Simulation summary

At the r2SCAN+rVV10//rev-vdW-DF2 level, Ni(CH2CHCH2)Cp adsorbed on Ni/Si-terminated NiSi(111) precovered with 2.6 N(CH3)2 per nm² (simulation cell of 1.16 nm² in the surface plane) (remark: the same calculation in rev-vdW-DF2 missed its lab check on clean surfaces) shows a formation energy (against Ni(CH2CHCH2)Cp(g)) of -1.44 eV.
At the DD-PBE0 level, H interstitial in amorphous In-Sn-O (In:Sn = 9:1) (site average, EF at the conduction-band edge, referenced to ½H2) (remark: a learned potential made the glass; not checked against measurements) shows a formation energy (charge +1) of -1.00 eV and a formation energy (charge -1, counting only the hydride at -1) of 1.49 eV.
According to RPBE//rev-vdW-DF2, SiF2I adsorbed on Si-terminated HfSi(210) (axes b < c < a) (remark: the same calculation in rev-vdW-DF2 missed its lab check) has a formation energy (against HF(g), SiH4(g), HI(g) and H2(g)) of -3.63 eV.
According to optB88-vdW//rev-vdW-DF2, CH3CHOH adsorbed on Mo(110) precovered with 8.9 Cl per nm² (1.12 nm² cell) (remark: the same calculation in rev-vdW-DF2 missed its lab check on clean surfaces; the layer rearranges into a higher form than its reference, and a lower one may exist; an adsorbed state may be short-lived) has a formation energy (against CH4(g), H2O(g) and H2(g)) of 2.85 eV and a change in adsorption energy from the clean surface (positive if weaker) of 1.88 eV.
According to optB88-vdW//rev-vdW-DF2, Al(Me-amd) adsorbed on Cu(111) (Me-amd: N,N'-dimethylacetamidinate) (remark: the same calculation in rev-vdW-DF2 missed its lab check) has a formation energy (against Al(s), CH4(g), NH3(g) and H2(g)) of 2.28 eV.
According to DFT-HSE06, V_O defect in the interface region of SiO2 on Si(111) (5.3 Å into a-SiO2 from interface 1, 2 Si neighbors, EF = E_VBM(Si), O2 molecule reference) (remark: one site in one model; not checked against measurements) has a formation energy (charge 0) of 5.60 eV.
At the DFT-HSE06 level, an O vacancy in the near-interface region of amorphous Al2O3 on (001)-oriented bixbyite In2O3 (0.1 Å into the bixbyite In2O3 from interface 2, at a site bonded to 1 Al + 2 In, Fermi level at the VBM of bixbyite In2O3, against O2 molecules) (remark: one site in one model; not checked against measurements) shows a formation energy (charge +2) of -1.41 eV, a formation energy (charge +1) of 1.63 eV and a formation energy (charge 0) of 4.14 eV.
At the DD-PBE0 level, incorporated water (one molecule, as H2O or two hydroxyls) in amorphous In-Ga-Zn-O with [In]:[Ga]:[Zn] = 2:1:2 (at a site beside a void where it rests at charge 0 as two hydroxyls, with O bonded to Ga at 1.85 Å, Zn at 1.97 Å, and O bonded to Zn at 2.01 Å, In at 2.13 Å, Fermi level at the conduction band minimum, against water vapour) (remark: a learned potential made the glass; not checked against measurements, and a related check on crystals missed; without dispersion; one site in one model) shows a formation energy (charge 0) of -0.84 eV.
At the rev-vdW-DF2 level, SiCl adsorbed on Si-terminated tetragonal WSi2(112) precovered with 12.9 O per nm² (1.24 nm² cell) (remark: this method missed its lab check on clean surfaces; the surface itself rearranges; the layer rearranges into a higher form than its reference, and a lower one may exist; an adsorbed state may be short-lived; may include a further rebuilding of the surface) shows a formation energy (against SiH4(g), HCl(g) and H2(g)) of -0.26 eV and a change in adsorption energy from the clean surface (positive if weaker) of 0.86 eV.
According to rev-vdW-DF2, BH2 adsorbed on Ru(0001) precovered with 1.3 hfac per nm² (1.59 nm² cell, hfac: hexafluoroacetylacetonate) (remark: this method missed its lab check on clean surfaces) has a formation energy (against BH3(g) and H2(g)) of -2.35 eV.
At the r2SCAN+rVV10//rev-vdW-DF2 level, Ni(cyclo[CCHCHCHCH])(NO) adsorbed on Al-terminated Ni2Al3(10-11) (remark: the same calculation in rev-vdW-DF2 missed its lab check; some starts fell apart, so it may be short-lived) shows a formation energy (against Ni(s), CH4(g), NH3(g), H2O(g) and H2(g)) of 7.21 eV.
At the HISS level, interstitial H near the pseudomorphic Al0.5Ga0.5N/GaN(0001) interface (6.3 Å into the Al0.5Ga0.5N from interface 1, the Ga face, (0001), of GaN against Al0.5Ga0.5N, bonded to 1 Ga + 1 N at charge +1, bonded to 1 Al + 2 Ga at charge -1, Fermi level at the VBM of GaN, against H2 molecules) (remark: one site in one model; its depth differs with its charge; not checked against measurements) shows a formation energy (charge +1) of -1.27 eV and a formation energy (charge -1) of 5.47 eV.
According to HSE06 (relaxed in HSE06), the F_O defect in a-Ga-Zn-O (Ga/Zn = 1/5) (replacing O that was bonded to Zn at 1.82, 2.05, 2.12 and 2.18 Å, Fermi energy at the conduction band edge, with respect to ½F2 and ½O2) (remark: a learned potential made the glass; not checked against measurements; one site in one model) has a formation energy (charge +1) of -1.04 eV.
At the DFT-r2SCAN level, interstitial O near the interface of SiO2 on the polar faces of GaN (6.2 Å into the amorphous SiO2 from interface 1, the Ga face, (0001), of GaN against SiO2, bonded to 1 O + 1 Si at charge +1, bonded to 1 Ga + 1 Si at charge -2, Fermi level at the VBM of GaN, against O2 molecules) (remark: one site in one model; not checked against measurements) shows a formation energy (charge 0) of 1.66 eV.
According to rev-vdW-DF2, SiH3SiH2SiH2 on the Ni-terminated (100) surface of δ-Ni2Si (axes b < a < c) bearing 5.7 CO species per nm² (simulation cell of 1.05 nm² in the surface plane) (remark: this method missed its lab check on clean surfaces; the layer rearranges into a higher form than its reference, and a lower one may exist) has a formation energy (against SiH4(g) and H2(g)) of -1.49 eV.
At the DFT-HSE06 level, Hf substituting for In near the a-HfO2/a-In2O3 interface (4.1 Å into the amorphous In2O3 from interface 1, at a site bonded to 6 O, Fermi level at the VBM of amorphous In2O3, against hcp Hf and tetragonal In) (remark: one site in one model; a hybrid's energy for a metal is a doubtful reference; not checked against measurements) shows a formation energy (charge +1) of -8.09 eV.